Simulation summary

Bi₂AgLa (No. 129) was studied in r²SCAN, where its E_form equals -0.68 eV/atom.
Within HSE06, lithium thioantimonate (Li₃SbS₄) (No. 121) is found to have an E_form of -0.95 eV/atom.
VRhSb (F-43m) was studied in r²SCAN, where its mean atomic volume equals 18.6 Å^3/atom.
RuPtSiS₃ (No. 4) was studied in r²SCAN, where its mean atomic volume equals 15.7 Å^3/atom.
Within HSE06, SnInI₃ (No. 161) is found to have a computed minimum direct band gap of 1.73 eV.
Ni₄ScAs₂ (No. 136) (double counting: fixed, kelvin: 600) was studied in PBEsol+DMFT at 600 K with a fixed double counting, paramagnetic, where its DMFT gap in the paramagnetic phase equals 0.0 eV, its mass enhancement m*/m from DFT+DMFT equals 1.4, its Sommerfeld coefficient γ per formula unit from DMFT equals 12.3 mJ/(mol K²), its largest long-lived local moment of the paramagnet along a single axis from dynamical mean-field theory equals 0.1 μ_B and its largest instantaneous local magnetic moment along one axis from DMFT equals 0.99 μ_B.
Ni₂TiSi₂ (No. 139) was studied in r²SCAN+rVV10, where its computed E_gap equals 0.00 eV.
Ba3VO3(BO3) (P21) was studied in r²SCAN+U, where its E_form equals -2.94 eV/atom.
Na2Ba2(O2)3 (I213) was studied in HSE06, where its computed minimum direct band gap equals 4.80 eV.
Cs2AuBi (Cmcm) was studied in r²SCAN, where its density ρ equals 6.25 g/cm³, its ΔE vs. competing phases equals -41 meV/atom and its cohesive energy equals 2.32 eV/atom.
Within PBE, Sc2Ni2SnTe (P-4m2) is found to have a mean atomic volume of 19.3 Å^3/atom.
niobium arsenide (NbAs) (No. 109) was studied in r²SCAN+rVV10, where its magnetization M equals 0.00 μ_B/atom.
Within r²SCAN, ReU₂C₂ (No. 139) (spin-restricted) is found to have a bulk modulus B of 209 GPa.
TiBa₄P₄ (No. 218) was studied in r²SCAN, where its E_form equals -1.32 eV/atom.
Ca2InGa2 (P4/mbm) was studied in PBE, where its magnetization M equals 0.00 μ_B/atom.
LiMg2CoO4 (R-3m) was studied in r²SCAN+U, where its E_form equals -2.17 eV/atom.
Within r²SCAN+rVV10, Fe₂CoSe₄ (No. 121) is found to have an E_form of -0.28 eV/atom.
Within HSE06, CuRb₂SbCl₆ (No. 225) is found to have a computed minimum direct band gap of 2.85 eV.
Within r²SCAN, Al₂YEuO₆ (No. 31) is found to have a magnetization M of 0.60 μ_B/atom.
Within r²SCAN, contact part, Cd₃FeS₄O₁₆ (No. 6) (element: Fe) is found to have a Fe contact hyperfine field B_c of 27.0 T.
Within r²SCAN, CrMg₂H₈ (No. 121) is found to have an E_form of -0.15 eV/atom.
lepidocrocite-type vanadium oxyhydroxide (No. 36) was studied in PBE, where its maximum atomic magnetic moment μ_max equals 1.17 μ_B, its saturation magnetisation μ_0M_s equals 0.00 T and its lowest energy among non-FM spin configurations, referenced to FM equals -104 meV per magnetic atom.
Within r²SCAN+D4, HgAl2Te2Cl4 (P21) is found to have a mean atomic volume of 29.9 Å^3/atom.
Within r²SCAN, Fe₂CaOS₂ (No. 59) is found to have a maximum atomic magnetic moment μ_max of 3.10 μ_B, a saturation magnetisation μ_0M_s of 0.00 T, a magnitude of the spin polarisation P at the Fermi energy of 0.0 % and a lowest energy among non-FM spin configurations, referenced to FM of -62 meV per magnetic atom.